Calculated properties

Calculations on KNbCl6 (space group I-4m2) with optB88-vdW yield a largest normal-mode wavenumber at the simulation cell's Brillouin-zone center of 362.6 cm⁻¹ and an energy relative to the P21 phase of 7.03 meV/atom.

With SevenNet-l3i5 (machine-learned potential), we obtain for MnFe2Al (space group I4/mmm) (+0.75% (100) biaxial strain) a largest normal-mode wavenumber at the simulation cell's Brillouin-zone center of 401.9 cm⁻¹, a strain energy per atom of 1.298 meV/atom and an average in-plane stress (tensile positive) of 2.383 GPa.

With CHGNet 0.3.0 (machine-learned potential), we obtain for KLaCrO4 (space group Cmmm) (Amm2 ordering, 67% unlike pairs) a largest normal-mode wavenumber at the simulation cell's Brillouin-zone center of 543.0 cm⁻¹ and a total-energy difference E − E(ordered I4mm) of -1.079 meV/atom.

Calculations on antifluorite Li2S (space group Fm-3m) with PBEsol yield a largest normal-mode wavenumber at the simulation cell's Brillouin-zone center of 506.8 cm⁻¹.